Calculated properties

formula & space group & system & method & result & lab value \\
\hline
Mn$_{2}$CuP$_{2}$N$_{5}$ & Cmc2$_{1}$ & - & r2SCAN+U & ρ 4.74 g/cm^3 & - \\
MgGeO3 & P63/mmc & no spin & r2SCAN+U & ρ 4.63 g/cm^3 & MgGeO3 (ilmenite, R-3): density = 4.97 g/cm³ \\
Al$_{2}$HgS$_{2}$ & P$\bar{6}$m2 & - & r2SCAN+rVV10 & ρ 4.45 g/cm^3; cohesive energy 3.65 eV per atom & - \\
ScYTe$_{2}$S$_{2}$ & P1 & - & r2SCAN & ρ 4.76 g/cm^3; decomposition energy (negative if stable) 108 meV atom⁻¹; cohesive energy 4.72 eV per atom & - \\